Calculations on CaZr2I4Br2 [P-3m1] (temperature: 300) with Boltzmann equation in PET-MAD, on a structure that the potential relaxed and DFT didn't yield a mean lattice thermal conductivity κL at 300 K (BTE, machine learning potential) of 5.52 W m⁻¹ K⁻¹, a κL along the highest-κL direction (BTE, MLIP, 300 K) of 8.15 W m⁻¹ K⁻¹, a κL along the lowest-κ direction at 300 K (MLIP, BTE) of 0.25 W m⁻¹ K⁻¹, a ratio of κL along the most conductive direction to that along the least conductive at 300 K (Boltzmann transport, ML interatomic potential) of 32.80, an isotropic average of κl at 300 K in the absence of isotopic disorder (MLFF-based Boltzmann transport calculation) of 5.56 W m⁻¹ K⁻¹ and a mean relative phonon linewidth at 300 K (BTE, machine-learning potential) of 1.3 %.
Calculations on CaNiF6 [R-3, No. 148] (temperature: 300) with Boltzmann equation in PET-MAD (on a structure that the potential relaxed and DFT didn't) yield a thermal-conductivity-weighted median phonon mean free path at 300 K from the BTE with a machine-learning interatomic potential of 17.6 nm.
Calculations on Rb3Au3Sb2 [R-3m, No. 166] with r2SCAN+rVV10 yield a calculated density of 7.02 g/cm^3, a ΔE vs. competing phases of -35 meV/atom and a crystal binding energy relative to isolated atoms of 2.95 eV per atom.
Calculations on NaCa3SbO6 [R-3c, No. 167] with DFT (r2SCAN) yield a ΔHf of -2.6 eV per atom.
With DFT (r2SCAN), we obtain for ScMgRu2 [Fm-3m, No. 225] a ΔHf of -0.1 eV per atom.
With a calculation of masses (PBEsol's bands fitted to HSE06's, without spin-orbit coupling), we obtain for antifluorite dilithium sulfide a HSE06 conduction-band complexity factor of 3.1, a m*_DOS,e (HSE06) of 0.84 mₑ, a HSE06 electron effective mass along the lightest direction of 0.39 mₑ, a maximum eigenvalue of the electron effective mass tensor at the HSE06 level of 0.39 mₑ, a smallest HSE06 direct gap between the first and second conduction bands near the band edge of 3.00 eV and an assured electron complexity factor (HSE06) of 3.1.
Calculations on double perovskite BaSmCo2O6 with DFT (r2SCAN) (remark: 4f moments left out) yield a largest local moment of 1.87 μB, a magnetization of 0.45 T, an abs(P(EF)) of 52 % and an energy by which FM order is favored over the best competing order of 46 meV per magnetic atom.
Calculations on Li3SrMg4Pt2 [R-3m, No. 166] with DFT (r2SCAN) yield an atomic volume of 20 Å3/atom.